First-principles data

We ran HSE06+D3 on YAlCl6 (C2) and found that its theoretical band gap Eg is 6.0 eV.
We ran DFT (LDA) on IrRuZnGa (F-43m) ((110) biaxial strain, ε = -1%) and found that its theoretical band gap Eg is 0.0 eV.
When AuCl3 (P2_1/c) (-1.5% uniaxial strain parallel to [100]) is calculated with HSEsol, the theoretical band gap Eg is 2.5 eV.
We ran DFT-PBEsol on ordered CuI0.75Cl0.25 (P-43m) ((001) biaxial strain, ε = -1.5%) and found that its theoretical band gap Eg is 0.9 eV.
We ran r2SCAN-L on LiIrNiGa (F-43m) (in the MgIrNiGa lattice) and found that its theoretical band gap Eg is 0.0 eV.
When La5SbBi4 (I4/m) is calculated with DFT-HSE06, the theoretical band gap Eg is 0.0 eV.
When Au2AgSn (R3m) is calculated with DFT-HSE06, the theoretical band gap Eg is 0.0 eV.
We ran B3LYP on Ga3PAsSb (P3m1) and found that its theoretical band gap Eg is 0.6 eV.